atomic P adsorbed on Ir(111) was studied in rev-vdW-DF2, where its total net Bader charge summed over the adsorbate atoms equals 0.22 e, its work function change upon adsorption at one adsorbate per 1.03 nm² equals -0.10 eV and its harmonic ν_max of the adsorbate equals 372 cm⁻¹.

CCHCO adsorbed on Ru(0001) was studied in rev-vdW-DF2, where its total net Bader charge summed over the adsorbate atoms equals -1.06 e, its work function change upon adsorption at one adsorbate per 1.02 nm² equals -0.02 eV and its harmonic ν_max of the adsorbate equals 3031 cm⁻¹.

Within r²SCAN+rVV10, Si(100)-(2×1) with one H on each dimer atom and adsorbed H2O2 (coverage 0.85 per nm², intact) (remark: at best metastable, as a reacted form is lower in r2SCAN+rVV10) is found to have a q_ads (Bader, net) of -0.05 e and a vacuum energy level shift on adsorption of 0.11 eV.

Within rev-vdW-DF2, CH3NCH2 adsorbed on Si-terminated C54-TiSi2(111) precovered with 8.8 Si per nm² (1.36 nm² cell) is found to have a total net Bader charge summed over the adsorbate atoms of -1.35 e, a work-function difference between the surface with and without the adsorbate of -0.63 eV and a harmonic ν_max of the adsorbate of 3031 cm⁻¹.

Within r²SCAN+rVV10, MgCp2 adsorbed on bare NiAl(110) (coverage 1.08 per nm², intact) (remark: partly dissociated, with a bond stretched by over 18%) is found to have a q_ads (Bader, net) of 0.24 e and a ΔΦ_ads of -0.57 eV.

Within r²SCAN+rVV10, Hf(NEtMe)4 adsorbed on β-Si3N4(0001) with 6.0 F and 6.0 NH per nm² (coverage 0.67 per nm², intact) is found to have a q_ads (Bader, net) of 0.05 e and a vacuum energy level shift on adsorption of -0.14 eV.

RuCp2 adsorbed on α-quartz SiO2(0001) with 9.7 geminal silanols per nm² (coverage 0.70 per nm², intact) was studied in r²SCAN+rVV10, where its q_ads (Bader, net) equals 0.06 e and its vacuum energy level shift on adsorption equals -0.50 eV.

Within r²SCAN+rVV10, SiH3(NiPr2) adsorbed at the fluorinated (0001) face of α-Al2O3, 15.3 bridging F per square nanometre (coverage 0.73 per nm², intact) is found to have a q_ads (Bader, net) of 0.03 e and a vacuum energy level shift on adsorption of 0.33 eV.

tBuNH2 adsorbed on Si0.5Ge0.5(100)-(2×1), with one H on each dimer atom (coverage 0.82 per nm², intact) was studied in r²SCAN+rVV10 (remark: one random arrangement of the alloy), where its q_ads (Bader, net) equals -0.01 e and its vacuum energy level shift on adsorption equals -0.21 eV.

Within rev-vdW-DF2, Rh(acac)(CO)2 adsorbed on Rh(111) precovered with 10.2 Si per nm² (1.57 nm² cell, acac: acetylacetonate) is found to have a total net Bader charge summed over the adsorbate atoms of -1.07 e, a work-function difference between the surface with and without the adsorbate of -1.00 eV and a harmonic ν_max of the adsorbate of 3113 cm⁻¹.

Ta(CH3O)2N(ads) on nitrogen-terminated ε-TaN(10-11) was studied in rev-vdW-DF2, where its total net Bader charge summed over the adsorbate atoms equals -0.82 e, its work function change upon adsorption at one adsorbate per 1.12 nm² equals -0.47 eV and its harmonic ν_max of the adsorbate equals 3014 cm⁻¹.

hexafluorobutadiene adsorbed on fluorinated wurtzite ZnO(10-10), with 11.9 F per nm² (coverage 0.75 per nm², intact) was studied in r²SCAN+rVV10 (remark: the surface is metastable, as it has a lower form; a bond of the surface opens), where its q_ads (Bader, net) equals -0.04 e and its vacuum energy level shift on adsorption equals -0.03 eV.